crystal & symmetry & system & theory & remark & result \\
\hline
3C-CSi & - & substitutional boron impurity at the carbon site adjacent to a substitutional boron impurity at the silicon site, lowest-energy structure taken separately for each charge & r2SCAN & not checked against measurements & minimum eigenvalue of the elastic dipole tensor P(q = -1), electron chemical potential at the VBM (positive for a defect that expands the host) -2.8 eV; intermediate principal component of the defect elastic dipole in charge state -1, Fermi energy at the valence-band maximum, positive for a defect that expands the host -0.7 eV; highest elastic dipole principal value for the defect with charge -1, Fermi level at the top of the valence band (expansion positive) -0.7 eV \\
zircon (O$_4$SiZr) & - & substitutional lanthanum impurity at the zirconium site, lowest-energy structure taken separately for each charge & DD-r²SCAN & not checked against measurements & minimum eigenvalue of the elastic dipole tensor P(q = -1), electron chemical potential at the VBM (positive for a defect that expands the host) 25.8 eV; intermediate principal component of the defect elastic dipole in charge state -1, Fermi energy at the valence-band maximum, positive for a defect that expands the host 25.8 eV; highest elastic dipole principal value for the defect with charge -1, Fermi level at the top of the valence band (expansion positive) 27.5 eV \\
baddeleyite-type HfO$_2$ & - & substitutional fluorine impurity at the oxygen site adjacent to a substitutional silicon impurity at the hafnium site, lowest-energy structure taken separately for each charge & r2SCAN & not checked against measurements & minimum eigenvalue of the elastic dipole tensor P(q = +1), electron chemical potential at the VBM (positive for a defect that expands the host) -10.9 eV; intermediate principal component of the defect elastic dipole in charge state +1, Fermi energy at the valence-band maximum, positive for a defect that expands the host -9.3 eV; highest elastic dipole principal value for the defect with charge +1, Fermi level at the top of the valence band (expansion positive) 5.0 eV \\
α-Ti & P6$_3$/mmc, No. 194 & substitutional hafnium & RPBE & the same calculation in PBEsol missed its lab check & lowest principal elastic dipole moment (positive sign: defect expands the lattice) 3.5 eV; middle principal value of the elastic dipole tensor P$_{ij}$ (positive = expands the crystal) 3.7 eV; highest principal component of the elastic dipole tensor, P$_{max}$ (positive for expansion of the host) 3.7 eV \\
θ-Al$_2$O$_3$ & - & substitutional hafnium impurity at the aluminum site, lowest-energy structure taken separately for each charge & DD-r²SCAN & not checked against measurements & minimum eigenvalue of the elastic dipole tensor P(q = +1), electron chemical potential at the VBM (positive for a defect that expands the host) 12.6 eV; intermediate principal component of the defect elastic dipole in charge state +1, Fermi energy at the valence-band maximum, positive for a defect that expands the host 15.5 eV; highest elastic dipole principal value for the defect with charge +1, Fermi level at the top of the valence band (expansion positive) 17.5 eV \\
wurtzite GaN & P63mc & Ag on Ga's site, in its lowest form at each charge & HSEsol & not checked against measurements & minimum eigenvalue of the elastic dipole tensor P(q = -2), electron chemical potential at the VBM (positive for a defect that expands the host) 9.9 eV; intermediate principal component of the defect elastic dipole in charge state -2, Fermi energy at the valence-band maximum, positive for a defect that expands the host 9.9 eV; highest elastic dipole principal value for the defect with charge -2, Fermi level at the top of the valence band (expansion positive) 16.1 eV \\
MgO & Fm-3m & Li on Mg's site next to a vacancy of O, in its lowest form at each charge & HSE06 & not checked against measurements & minimum eigenvalue of the elastic dipole tensor P(q = +1), electron chemical potential at the VBM (positive for a defect that expands the host) 1.3 eV; intermediate principal component of the defect elastic dipole in charge state +1, Fermi energy at the valence-band maximum, positive for a defect that expands the host 3.6 eV; highest elastic dipole principal value for the defect with charge +1, Fermi level at the top of the valence band (expansion positive) 3.6 eV \\
diamond (C) & - & substitutional boron adjacent to substitutional nitrogen, lowest-energy structure taken separately for each charge & HSE06 & - & minimum eigenvalue of the elastic dipole tensor P(q = -1), electron chemical potential at the VBM (positive for a defect that expands the host) 1.5 eV; intermediate principal component of the defect elastic dipole in charge state -1, Fermi energy at the valence-band maximum, positive for a defect that expands the host 1.6 eV; highest elastic dipole principal value for the defect with charge -1, Fermi level at the top of the valence band (expansion positive) 24.2 eV \\
HfZrO4 & Pc & interstitial H next to interstitial H, an ordered alloy, in its lowest form at each charge & DD-r²SCAN & not checked against measurements & lowest eigenvalue of the elastic dipole tensor in charge state 0 (positive for lattice expansion) 6.3 eV; intermediate principal elastic dipole component, charge 0 (sign convention: positive = expansive) 6.7 eV; highest principal component of the elastic dipole tensor, P$_{max}$ (charge state 0, positive for expansion of the host) 9.3 eV \\
CuAu-I ordered As$_2$GaIn & - & substitutional silicon impurity at the indium site, ordered phase of the alloy, minimum-energy defect configuration at each q & r2SCAN & not checked against measurements & minimum eigenvalue of the elastic dipole tensor P(q = +1), electron chemical potential at the VBM (positive for a defect that expands the host) -8.0 eV; intermediate principal component of the defect elastic dipole in charge state +1, Fermi energy at the valence-band maximum, positive for a defect that expands the host -3.9 eV; highest elastic dipole principal value for the defect with charge +1, Fermi level at the top of the valence band (expansion positive) -3.9 eV \\
OZn & - & substitutional arsenic impurity at the zinc site, lowest-energy structure taken separately for each charge & r2SCAN & not checked against measurements & minimum eigenvalue of the elastic dipole tensor P(q = +1), electron chemical potential at the VBM (positive for a defect that expands the host) 5.5 eV; intermediate principal component of the defect elastic dipole in charge state +1, Fermi energy at the valence-band maximum, positive for a defect that expands the host 5.5 eV; highest elastic dipole principal value for the defect with charge +1, Fermi level at the top of the valence band (expansion positive) 10.1 eV \\
InP & - & phosphorus-site vacancy, lowest-energy structure taken separately for each charge & DD-r²SCAN & - & minimum eigenvalue of the elastic dipole tensor P(q = +1), electron chemical potential at the VBM (positive for a defect that expands the host) -8.2 eV; intermediate principal component of the defect elastic dipole in charge state +1, Fermi energy at the valence-band maximum, positive for a defect that expands the host -2.2 eV; highest elastic dipole principal value for the defect with charge +1, Fermi level at the top of the valence band (expansion positive) -0.6 eV \\
GaInO$_4$Zn & P2/m, No. 10 & substitutional nitrogen impurity at the oxygen site adjacent to a substitutional nitrogen impurity at the oxygen site, ordered cations, ground-state configuration in each charge state & r2SCAN & the spin is unsure; the supercell may bias an open shell's anisotropy; not checked against measurements & minimum eigenvalue of the elastic dipole tensor P(q = +2), electron chemical potential at the VBM (positive for a defect that expands the host) 6.4 eV; intermediate principal component of the defect elastic dipole in charge state +2, Fermi energy at the valence-band maximum, positive for a defect that expands the host 11.9 eV; highest elastic dipole principal value for the defect with charge +2, Fermi level at the top of the valence band (expansion positive) 20.5 eV \\
α-quartz O$_2$Si & - & substitutional nitrogen impurity at the oxygen site adjacent to a substitutional phosphorus impurity at the silicon site, lowest-energy structure taken separately for each charge & HSE06 & the supercell may bias an open shell's anisotropy; not checked against measurements & minimum eigenvalue of the elastic dipole tensor P(q = +1), electron chemical potential at the VBM (positive for a defect that expands the host) -3.9 eV; intermediate principal component of the defect elastic dipole in charge state +1, Fermi energy at the valence-band maximum, positive for a defect that expands the host -1.7 eV; highest elastic dipole principal value for the defect with charge +1, Fermi level at the top of the valence band (expansion positive) -0.3 eV \\
α-MoSi$_2$ & I4/mmm, No. 139 & substitutional indium impurity at the molybdenum site & PBEsol & not checked against measurements & lowest principal elastic dipole moment (positive sign: defect expands the lattice) 9.5 eV; middle principal value of the elastic dipole tensor P$_{ij}$ (positive = expands the crystal) 17.4 eV; highest principal component of the elastic dipole tensor, P$_{max}$ (positive for expansion of the host) 17.4 eV \\
Si & - & substitutional tellurium adjacent to a silicon vacancy, minimum-energy geometry along the jump path & PBEsol & the same calculation in r2SCAN missed its lab check & lowest eigenvalue of the elastic dipole tensor in charge state 0 (positive for lattice expansion) -7.3 eV; intermediate principal elastic dipole component, charge 0 (sign convention: positive = expansive) -7.3 eV; highest principal component of the elastic dipole tensor, P$_{max}$ (charge state 0, positive for expansion of the host) -1.0 eV \\
c-BN & - & substitutional manganese impurity at the boron site, lowest-energy structure taken separately for each charge & DD-r²SCAN & the spin is unsure; not checked against measurements & lowest eigenvalue of the elastic dipole tensor in charge state 0 (positive for lattice expansion) 19.9 eV; intermediate principal elastic dipole component, charge 0 (sign convention: positive = expansive) 29.8 eV; highest principal component of the elastic dipole tensor, P$_{max}$ (charge state 0, positive for expansion of the host) 29.8 eV \\
Ge & - & palladium in an interstitial position, minimum-energy geometry along the jump path & HSE06 & the same calculation in r2SCAN missed its lab check & lowest eigenvalue of the elastic dipole tensor in charge state 0 (positive for lattice expansion) 5.0 eV; intermediate principal elastic dipole component, charge 0 (sign convention: positive = expansive) 7.1 eV; highest principal component of the elastic dipole tensor, P$_{max}$ (charge state 0, positive for expansion of the host) 7.1 eV \\
AlN & - & substitutional magnesium impurity at the aluminum site adjacent to an aluminum-site vacancy, lowest-energy structure taken separately for each charge & DD-r²SCAN & the pair may not be bound; not checked against measurements & minimum eigenvalue of the elastic dipole tensor P(q = -2), electron chemical potential at the VBM (positive for a defect that expands the host) -3.1 eV; intermediate principal component of the defect elastic dipole in charge state -2, Fermi energy at the valence-band maximum, positive for a defect that expands the host 21.2 eV; highest elastic dipole principal value for the defect with charge -2, Fermi level at the top of the valence band (expansion positive) 24.8 eV \\
fluorite CaF$_2$ & - & substitutional oxygen impurity at the fluorine site adjacent to a fluorine-site vacancy, minimum-energy geometry along the jump path & r2SCAN & not checked against measurements & lowest eigenvalue of the elastic dipole tensor in charge state 0 (positive for lattice expansion) -0.2 eV; intermediate principal elastic dipole component, charge 0 (sign convention: positive = expansive) 1.0 eV; highest principal component of the elastic dipole tensor, P$_{max}$ (charge state 0, positive for expansion of the host) 1.2 eV \\
hexagonal La$_2$O$_3$ & P$\bar{3}$m1, No. 164 & substitutional boron impurity at the lanthanum site adjacent to a lanthanum-site vacancy, minimum-energy geometry along the jump path & PBEsol & a rival form or path lies close; not checked against measurements & minimum eigenvalue of the elastic dipole tensor P(q = -3), electron chemical potential at the VBM (positive for a defect that expands the host) 2.1 eV; intermediate principal component of the defect elastic dipole in charge state -3, Fermi energy at the valence-band maximum, positive for a defect that expands the host 9.2 eV; highest elastic dipole principal value for the defect with charge -3, Fermi level at the top of the valence band (expansion positive) 14.4 eV \\
sphalerite (SZn) & - & sulfur-site vacancy adjacent to hydrogen in an interstitial position, lowest-energy structure taken separately for each charge & HSE06 & the pair may not be bound; not checked against measurements & minimum eigenvalue of the elastic dipole tensor P(q = +3), electron chemical potential at the VBM (positive for a defect that expands the host) 16.4 eV; intermediate principal component of the defect elastic dipole in charge state +3, Fermi energy at the valence-band maximum, positive for a defect that expands the host 18.0 eV; highest elastic dipole principal value for the defect with charge +3, Fermi level at the top of the valence band (expansion positive) 18.9 eV \\
monoclinic Ga$_2$O$_3$ & - & substitutional fluorine impurity at the oxygen site adjacent to an oxygen-site vacancy, minimum-energy geometry along the jump path & HSE06 & a rival form or path lies close; not checked against measurements & minimum eigenvalue of the elastic dipole tensor P(q = +1), electron chemical potential at the VBM (positive for a defect that expands the host) -9.0 eV; intermediate principal component of the defect elastic dipole in charge state +1, Fermi energy at the valence-band maximum, positive for a defect that expands the host -0.5 eV; highest elastic dipole principal value for the defect with charge +1, Fermi level at the top of the valence band (expansion positive) 2.4 eV \\
orthorhombic NiSi & Pnma, No. 62 & substitutional aluminum impurity at the nickel site & PBEsol & not checked against measurements & lowest principal elastic dipole moment (positive sign: defect expands the lattice) 6.2 eV; middle principal value of the elastic dipole tensor P$_{ij}$ (positive = expands the crystal) 9.2 eV; highest principal component of the elastic dipole tensor, P$_{max}$ (positive for expansion of the host) 10.9 eV \\
beta-N$_4$Si$_3$ & - & substitutional magnesium impurity at the silicon site adjacent to oxygen in an interstitial position, lowest-energy structure taken separately for each charge & r2SCAN & not checked against measurements & minimum eigenvalue of the elastic dipole tensor P(q = -2), electron chemical potential at the VBM (positive for a defect that expands the host) 7.1 eV; intermediate principal component of the defect elastic dipole in charge state -2, Fermi energy at the valence-band maximum, positive for a defect that expands the host 20.4 eV; highest elastic dipole principal value for the defect with charge -2, Fermi level at the top of the valence band (expansion positive) 26.8 eV \\
bixbyite In$_2$O$_3$ & Ia$\bar{3}$, No. 206 & substitutional arsenic impurity at the oxygen site, lowest-energy structure taken separately for each charge & DD-r²SCAN & not checked against measurements & minimum eigenvalue of the elastic dipole tensor P(q = +1), electron chemical potential at the VBM (positive for a defect that expands the host) 11.7 eV; intermediate principal component of the defect elastic dipole in charge state +1, Fermi energy at the valence-band maximum, positive for a defect that expands the host 18.3 eV; highest elastic dipole principal value for the defect with charge +1, Fermi level at the top of the valence band (expansion positive) 31.1 eV \\
m-O$_2$Zr & - & substitutional palladium impurity at the zirconium site, lowest-energy structure taken separately for each charge & r2SCAN & the supercell may bias an open shell's anisotropy; not checked against measurements & minimum eigenvalue of the elastic dipole tensor P(q = -1), electron chemical potential at the VBM (positive for a defect that expands the host) -1.9 eV; intermediate principal component of the defect elastic dipole in charge state -1, Fermi energy at the valence-band maximum, positive for a defect that expands the host 3.6 eV; highest elastic dipole principal value for the defect with charge -1, Fermi level at the top of the valence band (expansion positive) 7.4 eV \\
fluorite-type CoSi2 & Fm-3m & P on Si's site next to a vacancy of Si, in the lowest form on its migration path & PBEsol & not checked against measurements & lowest principal elastic dipole moment (positive sign: defect expands the lattice) -8.8 eV; middle principal value of the elastic dipole tensor P$_{ij}$ (positive = expands the crystal) -8.0 eV; highest principal component of the elastic dipole tensor, P$_{max}$ (positive for expansion of the host) -7.4 eV \\
Cu & - & substitutional molybdenum adjacent to a copper vacancy, minimum-energy geometry along the jump path & PBEsol & a rival form or path lies close; this method missed its lab check & lowest principal elastic dipole moment (positive sign: defect expands the lattice) 1.0 eV; middle principal value of the elastic dipole tensor P$_{ij}$ (positive = expands the crystal) 1.0 eV; highest principal component of the elastic dipole tensor, P$_{max}$ (positive for expansion of the host) 1.6 eV \\
theta-NTa & - & substitutional yttrium impurity at the tantalum site & r2SCAN & a doubtful electronic state; not checked against measurements & lowest principal elastic dipole moment (positive sign: defect expands the lattice) 10.5 eV; middle principal value of the elastic dipole tensor P$_{ij}$ (positive = expands the crystal) 15.1 eV; highest principal component of the elastic dipole tensor, P$_{max}$ (positive for expansion of the host) 15.1 eV \\
rutile O$_2$Sn & P4$_2$/mnm, No. 136 & fluorine in an interstitial position, minimum-energy geometry along the jump path & PBEsol & not checked against measurements & minimum eigenvalue of the elastic dipole tensor P(q = -1), electron chemical potential at the VBM (positive for a defect that expands the host) 1.1 eV; intermediate principal component of the defect elastic dipole in charge state -1, Fermi energy at the valence-band maximum, positive for a defect that expands the host 2.0 eV; highest elastic dipole principal value for the defect with charge -1, Fermi level at the top of the valence band (expansion positive) 3.9 eV \\
Ru & - & substitutional zirconium adjacent to a ruthenium vacancy, minimum-energy geometry along the jump path & r2SCAN & a rival form or path lies close; the same calculation in PBEsol missed its lab check & lowest principal elastic dipole moment (positive sign: defect expands the lattice) 1.0 eV; middle principal value of the elastic dipole tensor P$_{ij}$ (positive = expands the crystal) 3.9 eV; highest principal component of the elastic dipole tensor, P$_{max}$ (positive for expansion of the host) 11.1 eV \\